PtAl (space group P2₁3), O at a vacancy of Pt near Pt on Al's site / RPBE (remark: not checked against measurements) / formation energy relative to that of off-center O on Al's site -1.07 eV